First-principles data

ilmenite-type sodium bismuthate was studied in Kwant, on bands from HSE06 with spin-orbit coupling, where its tunnelling current at a reverse bias of 0.3 V equals -3.6 log₁₀ of A/cm².